DFT results

compound  symmetry  method  remark  average electron effective mass [m_0]
orthorhombic Ca₂LaCuSe₄  Cmmm  r2SCAN meta-GGA  doubtful  0.56